Calculations on cubic LaAlO3 [Pm-3m] with a search for surface states (r2SCAN) (remark: may differ on a face or cut of like energy; the crystal distorts in a learned potential) yield a calculated reach of empty surface states into the gap of 0.00 eV, a calculated reach of filled surface states into the gap of 0.19 eV and a calculated part of the gap that surface states fill of 0.19 eV.

With r2SCAN+rVV10, we obtain for ordered Hf0.5Ti0.5N [R-3m, no. 166] an elongation of the equilibrium shape of 1, a flatness of the equilibrium shape of 1.01, a share of the equilibrium shape on its main form of face of 98 %, a mean surface energy of the equilibrium shape of 1.871 J/m², a formation energy of a 5 nm particle of -1.792 eV per atom and a sphericity of the equilibrium shape of 0.81.

With DFT (LDA), we obtain for Nb3S2 [I4/mmm, no. 139] a calculated band gap of 0.00 eV.

Calculations on a (201)-oriented surface of Er4SiTe3 [Cmmm, no. 65] with DFT-r2SCAN (remark: on (201), with the saddle 0.08 eV below the gas) yield a barrier to splitting gaseous NH3 in r2SCAN of 0.00 eV.

Calculations on Ba2PbSb2O8 [R-3m, no. 166] with DFT-r2SCAN yield a density of 6.36 g/cm³, an energy above competing phases of 140 meV/atom and a cohesive energy of 4.64 eV/atom.

Calculations on Cu2ZnIn2S5 [Cm, no. 8] with r2SCAN+rVV10 yield a volume of 20.6 Å³/atom.

With DFT-PBEsol, we obtain for Mo3N2 [R-3m, no. 166] a density of 9.53 g/cm³, an energy above competing phases of 6 meV/atom and a states at Fermi level of 0.53 per eV per atom.

Calculations on Pt2MnAl [I4/mmm, no. 139] with DFT-r2SCAN yield a bulk modulus of 197 GPa.

Calculations on a (20-1)-oriented surface of VP2O7 [C2/c, no. 15] with r2SCAN+U yield an ionization energy of 8.00 eV.

Calculations on a neutral vacancy on the oxygen sublattice (V_O) in Nd2HgO4 [C2/m, no. 12] with DFT-r2SCAN (remark: 4f moments left out) yield a change of the net moment by a vacancy of 0.00 μB.

Calculations on LaRuGe3 [I4mm] with DFT-r2SCAN yield a density of 7.63 g/cm³, an energy above competing phases of -41 meV/atom, a cohesive energy of 5.03 eV/atom and a states at Fermi level of 0.39 per eV per atom.

With RPBE, we obtain for the (11-20) surface of Sc3Cu2Ga [P-3m1] an adsorption energy of H by RPBE of -0.73 eV, an adsorption energy of OH by RPBE of -2.20 eV and an adsorption energy of H less that of OH by RPBE of 1.47 eV.